DFT results

Task: estimate the HSE06 hybrid DFT result for CaVO2 (R-3m, No. 166) (remark: without scattering by spins).
Answer: a-axis lattice thermal conductivity at room temperature (BTE, HSE06) 29.78 W m-1 K-1, lattice thermal conductivity along the b axis at room temperature from the Boltzmann transport equation with HSE06 29.78 W m-1 K-1, BTE-predicted c-direction phonon thermal conductivity κph at room temperature in HSE06 23.81 W m-1 K-1, orientation-averaged phonon thermal conductivity at room temperature excluding phonon-isotope scattering (BTE with the HSE06 hybrid functional) 28.43 W m-1 K-1 and maximum directional lattice thermal conductivity κ_lat at room temperature (BTE with HSE06 force constants) 29.78 W m-1 K-1

Task: estimate the HSE06 hybrid DFT result for Li2ZrWO6 (R3).
Answer: a-axis lattice thermal conductivity at room temperature (BTE, HSE06) 3.54 W m-1 K-1, lattice thermal conductivity along the b axis at room temperature from the Boltzmann transport equation with HSE06 3.54 W m-1 K-1, BTE-predicted c-direction phonon thermal conductivity κph at room temperature in HSE06 4.50 W m-1 K-1, κ-weighted median phonon MFP (HSE06, BTE, 300 K) 13.7 nm, orientation-averaged phonon thermal conductivity at room temperature excluding phonon-isotope scattering (BTE with the HSE06 hybrid functional) 3.88 W m-1 K-1 and Γ_4ph/Γ_total of heat-carrying modes (300 K, BTE, HSE06) 6.5 %

Task: estimate the HSE06 hybrid DFT result for YAl2N3 (Cmc21, No. 36).
Answer: a-axis lattice thermal conductivity at room temperature (BTE, HSE06) 16.09 W m-1 K-1, lattice thermal conductivity along the b axis at room temperature from the Boltzmann transport equation with HSE06 18.31 W m-1 K-1, BTE-predicted c-direction phonon thermal conductivity κph at room temperature in HSE06 21.97 W m-1 K-1, κ-weighted median phonon MFP (HSE06, BTE, 300 K) 151.9 nm, orientation-averaged phonon thermal conductivity at room temperature excluding phonon-isotope scattering (BTE with the HSE06 hybrid functional) 18.80 W m-1 K-1 and Γ_4ph/Γ_total of heat-carrying modes (300 K, BTE, HSE06) 5.2 %

Q: What does HSE06 hybrid DFT give for Ag2CdSiTeSe3 (Cm, No. 8)?
A: The a-axis lattice thermal conductivity at room temperature (BTE, HSE06) is 0.89 W m-1 K-1, the lattice thermal conductivity along the b axis at room temperature from the Boltzmann transport equation with HSE06 is 0.89 W m-1 K-1, the BTE-predicted c-direction phonon thermal conductivity κph at room temperature in HSE06 is 0.80 W m-1 K-1, the κ-weighted median phonon MFP (HSE06, BTE, 300 K) is 56.1 nm, the orientation-averaged phonon thermal conductivity at room temperature excluding phonon-isotope scattering (BTE with the HSE06 hybrid functional) is 0.88 W m-1 K-1 and the Γ_4ph/Γ_total of heat-carrying modes (300 K, BTE, HSE06) is 23.0 %.